Calculated properties

compound & symmetry & case & theory & remark & result \\
\hline
atomic Ta adsorbate on the Si termination of TaSi$_2$(10$\bar{1}$2) after preadsorption of SiCl to a surface density of 2.6 per nm² & - & slab area 1.53 × 10⁻¹⁴ cm² per cell & rev-vdW-DF2 & - & shortest interfacial Ta–Si bond, adsorbate Ta to surface Si 2.46 angstrom; minimum Ta(ads)-Ta(surf) bond distance 2.99 angstrom \\
initially clean a-HfO$_2$ carrying 0.8 HBr per square nanometre & - & recoil ejection of OH from the surface, OH launched as a whole along the outward normal, its O having 2 bonds to surface Hf and lying 1.17 Å below the outermost atom, 1.19 nm² surface cell, T = 0 K & r²SCAN+rVV10 on r²SCAN geometries & not checked against measurements; a learned potential made the glass & frozen-fragment dissociation energy for loss of neutral OH 6.64 eV \\
alpha-quartz GeO2 & P3121 & F on O's site next to Si on Ge's site, charge +1, C1 symmetry, local vibrational mode: the 2nd highest of 9 & HSE06 at r²SCAN's lattice & its lab check passed, but had no case like this; may lie within the host's longitudinal optical band & harmonic wavenumber ν̃ 1058 cm^-1 \\
shorted metal-ferroelectric-metal structure of Pca2_1 HfO$_2$(111) with Ru(0001) as top and bottom electrodes & - & 6 cation planes thick, hcp Ru strained to fit the film, abrupt single-domain model, polarization counted from cubic fluorite, with 1/2 O removed for each outermost cation at its top interface, at the bottom electrode & PBEsol with a finer k-mesh on r²SCAN+rVV10 geometries & the same calculation in r2SCAN+rVV10 missed its lab check; includes any change in the interface's bonding & ΔΦ$_B$ for electrons (P away from electrode − P toward electrode) -0.28 eV \\
β-Ga$_2$O$_3$ & #12 & Hf-O pair (Hf$_{\mathrm{Ga}}$–O$_{\mathrm{i}}$), ground-state configuration in each charge state & hybrid DFT (HSE06) & not checked against measurements & transition level (+1/-1) above E$_v$ 2.43 eV; pressure coefficient of ε(+1/-1) − E$_V$ 11 meV/GPa; pressure coefficient of E$_C$ − ε(+1/-1) 35 meV/GPa \\
reaction [Ta(C$_6$H$_5$O$_7$)(OH)$_3$]⁻(aq) ⇌ [TaO(C$_6$H$_5$O$_7$)(OH)$_2$]²⁻(aq) + H⁺(aq) & - & ligand, in any protonation state: citrate & r²SCAN-D4/SMD//B3LYP-D4 with 12 explicit outer waters & the same calculation in ωB97M-V/SMD missed its lab check; the method's mean absolute error on like measurements is 2.6 log units & pK_a at 25 °C 5.8 \\
amorphous InGaZnO_x (In/Ga/Zn molar ratio 3/1/1) & - & O atom (bonded to 2 In and 2 Zn; 3.17 Å from the defect) at interstitial H (charge +1; as a hydroxyl; nearest metals In at 2.4 Å, Zn at 2.5 Å, Zn at 2.6 Å, In at 2.6 Å and In at 2.6 Å) & LAK on r²SCAN geometries & such values missed their lab check; a learned potential made the glass & NQCC C_Q for ¹⁷O 2.90 MHz \\
amorphous oxide of In and Ga in the atomic ratio 1:2 & - & O atom (bonded to 3 Ga; 2.68 Å from the defect) at an O vacancy (charge 0; the missing O was bonded to 1 In and 2 Ga; nearest metals In at 1.6 Å, Ga at 1.7 Å, Ga at 2.4 Å, Ga at 3.2 Å and Ga at 3.7 Å) & HSE06 on r²SCAN geometries & such values missed their lab check; a learned potential made the glass & NQCC C_Q for ¹⁷O 4.69 MHz \\
Re & P63/mmc & free-standing 0.45 nm thick (0001) film, 2 atomic layers, 300 K, current along [11-20] & PBEsol + non-self-consistent spin-orbit coupling on rescaled r²SCAN geometries & not checked against measurements & ballistic conductance per unit width at E − E$_F$ = -0.2 eV 7.24 G₀/nm; ballistic conductance per unit width at E − E$_F$ = -0.1 eV 7.05 G₀/nm; ballistic conductance per unit width at E − E$_F$ = +0.1 eV 8.73 G₀/nm; ballistic conductance per unit width at E − E$_F$ = +0.2 eV 8.01 G₀/nm \\
atomic H adsorbed on Ru(10-15) precovered with 1.8 dmbd per nm² & - & 1.69 nm² cell, dmbd: 2,3-dimethylbutadiene & r²SCAN+rVV10//rev-vdW-DF2 & the same calculation in rev-vdW-DF2 missed its lab check on clean surfaces & reaction energy of formation from gaseous H$_2$ -0.77 eV \\
reaction Hf(CH3O)(MeCp)2(NH)* → Hf(CH3O)(MeCp)2* + NH* on Hf/N-terminated HfN(100) & - & - & optB88-vdW//rev-vdW-DF2 & this method puts whole depositions too far uphill & ΔE$_{rxn}$ (species adsorbed separately) 1.09 eV \\
OSG (SiCOH) with one methyl group per Si atom (modeled as Si$_{22}$C$_{22}$O$_{33}$H$_{66}$) & - & one NO molecule, single-cell bottleneck, center-to-nearest-atom distance 1.57 Å in the pristine glass, closest approach 2.27 Å between N and H & PBE0-D3(BJ) on r²SCAN+rVV10 geometries & not checked against measurements; the glass is a bond-switching model; the search can miss sites where the gas takes an electron or reacts; what the saddle joins is unconfirmed; the top is approximate, as no saddle converged & activation energy for permeation, from the gas phase to the top of the easiest path through the glass 0.41 eV; E$_a$ for diffusion (highest transition state on the easiest route through the glass vs. the most stable site) 0.58 eV \\
oxidative addition reaction Ru(C$_6$H$_6$) + GeH$_4$ → RuH(C$_6$H$_6$)(GeH$_3$) in the gas phase & - & - & ωB97X-D3(BJ) & - & Hirshfeld atomic charge q(Ru) in the product 0.26 e \\
gas-phase reaction W(CO)5(PF3) → W(CO)5 + PF3 & - & - & ωB97M-V//PBE0-D3(BJ) & this method missed its lab check & Gibbs energy change on reaction at 700 K and 1 bar 58 kJ/mol \\
reaction Mo(CH2CHCH2)Cp(CO)2* → Mo(CH2CHCH2)(CO)2* + (Cp)* on Mo(110) precovered with 9.1 NH per nm² & - & slab area 1.75 × 10⁻¹⁴ cm² per cell & r²SCAN+rVV10//rev-vdW-DF2 & the same calculation in rev-vdW-DF2 missed its lab check on clean surfaces' barriers; the layer has a lower arrangement that the search missed; the layer rearranges into a higher form than its reference, and a lower one may exist; a lower path may have been missed; DFT didn't follow the whole path & reaction barrier measured from the adsorbed reactant 3.04 eV; transition-state energy referenced to the vapor-phase reactant -0.54 eV \\
the gas-phase abstraction Sn(CH3)4 + Br → Sn(CH2)(CH3)3 + HBr & - & - & r²SCAN-D4//ωB97X-D3(BJ) & - & enthalpy change of the reaction at 298 K 45.0 kJ/mol \\
InN in the P63mc structure containing 4.5×10²⁰ silicon impurities per cubic centimeter on 1.39% of the indium lattice positions & - & neutral dopants arranged periodically, fixed undoped r2SCAN cell, without spin-orbit interaction & DFT (r2SCAN) & not checked against measurements & doping-induced shift of the lowest VBM-derived level -0.296 eV; share of the valence-band-edge spectral weight in the lowest split level 8 %; ΔE on doping of the 2nd-lowest split VBM level 0.001 eV; SW of the 2nd-lowest VBM sublevel 87 % \\
wurtzite GaN & - & Mn-Be pair (Mn$_{\mathrm{Ga}}$–Be$_{\mathrm{i}}$), charge +1, spin 5/2, about Cs symmetry, nucleus: N with 1 Be at 1.66 Å, 3 Ga at 1.98 to 2.06 Å and 1 Mn at 2.18 Å, 2.18 Å from the atom with the most spin, mean of 2 alike & r²SCAN on HSE06 geometries & - & C$_Q$(¹⁴N) -1.11 MHz; spin density integrated over the atom's Voronoi cell 0.074 electrons \\
wet-etch reaction in which HF in water breaks the Si-Si bond of silicon modeled as a SiF$_3$-SiH$_2$SiH$_3$ cluster & - & 3 additional explicit water molecules, 1 M etchant, associative mechanism & r²SCAN-D4/SMD//B3LYP-D4 & this method missed its lab check & Gibbs free energy of association of the separated reactants into the reactant complex at 25 °C 17.1 kJ/mol; free energy of TS1 with respect to the isolated reactants at 25 °C (Si–F formation with 2 H transfers) 18.8 kJ/mol; Gibbs energy of the addition intermediate at 25 °C measured from the isolated reactants -0.5 kJ/mol; G$_{rel}$(TS2) for Si-Si scission and H transfer (T = 25 °C, isolated reactants = 0) 84.0 kJ/mol; relative free energy of the product complex (PC) at 25 °C, with the sum of the isolated reactants set to zero -97.4 kJ/mol \\
ZnS & #216 & under uniaxial tension along [100], all other stress components relaxed & HSE06 on r²SCAN geometries & past the first instability in r2SCAN; on a coarse k-mesh that may miss the band edges & energy gap E$_g$ at the strain of maximum r2SCAN stress 0.00 eV \\
Ge(111) with a monolayer of H (one on each outermost Ge atom) & - & etch step (*Ge)GeF3 + H2O(g) → *GeH + GeF3(OH)(g) (H2O breaking the last Ge-Ge back bond), simulation box with 1.25 nm² in-plane area & r²SCAN+rVV10 & its k-points omit Γ, so the gap may be too wide & slab HOMO energy vs. vacuum before the reaction step -5.56 eV; lowest unoccupied level of the slab relative to the vacuum level before reaction -4.08 eV; slab HOMO energy vs. vacuum after reaction, with any gas-phase product removed -4.69 eV \\
InGaZnO4 & P2/m & interstitial N, Ga and Zn ordered in rows, charge 0, spin 1/2, about Cs symmetry, nucleus: In with 6 O at 2.11 to 2.26 Å, 2.93 Å from the atom with the most spin, mean of 2 alike & DD-PBE0 on HSE06 geometries & the isotropic part lacks core polarization & isotropic hyperfine coupling constant a$_{iso}$ for ¹¹⁵In 127 MHz; ¹¹⁵In anisotropic HF coupling A$_{aniso}$ (A∥ = A$_{iso}$ + 2A_aniso) 8.02 MHz \\
pristine wurtzite ZnO(10$\bar{1}$0) & - & surface Zn atom (bonded to 3 O, and to N of the adsorbate; level with the adsorbate-free surface's top heavy atom; one of 2 alike) beside the adsorbed product of the step Zr(NMe2)4 → Zr(NMe2)3* + NMe2*, coverage = 0.75/nm2 & HSE06 ΔSCF on r²SCAN+rVV10 geometries & its lab check passed, but had no case like this; the product may have lower forms & Zn 2p3/2 chemical shift referenced to the substrate's own Zn 2p3/2 line 0.57 eV \\
H interstitial in amorphous In-Sn-Zn-O (In:Sn:Zn = 3:1:2) & - & average over sites & HSE06 (relaxed in HSE06) & a learned potential made the glass; not checked against measurements; the RPA puts such levels lower in energy & position of the (+1/-1) defect level below the bottom of the conduction band (hydride centres only in the -1 state) -1.19 eV \\